DFT results

HgAl2Se4 [Fd-3m, cubic], hole carriers
functional: HSE06+SOC
thermoelectric power at 600 K and a carrier density of 1e+18 cm⁻³: 692 μV K⁻¹
thermoelectric power at 600 K and a carrier density of 1e+19 cm⁻³: 494 μV K⁻¹
thermoelectric power at 600 K and a carrier density of 1e+20 cm⁻³: 299 μV K⁻¹
thermoelectric power at 600 K and a carrier density of 1e+21 cm⁻³: 117 μV K⁻¹

ordered Ba0.5Sr0.5CrO4 [R-3, rhombohedral], mobile electrons
functional: r2SCAN+SOC
remark: The electrons are so heavy that they may hop rather than move in bands, which the calculation assumes
thermoelectric power at 600 K and a carrier density of 1e+18 cm⁻³: -875 μV K⁻¹
thermoelectric power at 600 K and a carrier density of 1e+19 cm⁻³: -677 μV K⁻¹
thermoelectric power at 600 K and a carrier density of 1e+20 cm⁻³: -478 μV K⁻¹
thermoelectric power at 600 K and a carrier density of 1e+21 cm⁻³: -279 μV K⁻¹

defect chalcopyrite magnesium gallium selenide, mobile electrons
functional: HSE06+SOC
thermoelectric power at 600 K and a carrier density of 1e+18 cm⁻³: -382 μV K⁻¹
thermoelectric power at 600 K and a carrier density of 1e+19 cm⁻³: -195 μV K⁻¹
thermoelectric power at 600 K and a carrier density of 1e+20 cm⁻³: -65 μV K⁻¹

AgBS2 [I-42d, tetragonal], hole carriers
functional: HSE06+SOC
thermoelectric power at 600 K and a carrier density of 1e+18 cm⁻³: 763 μV K⁻¹
thermoelectric power at 600 K and a carrier density of 1e+19 cm⁻³: 565 μV K⁻¹
thermoelectric power at 600 K and a carrier density of 1e+20 cm⁻³: 369 μV K⁻¹
thermoelectric power at 600 K and a carrier density of 1e+21 cm⁻³: 186 μV K⁻¹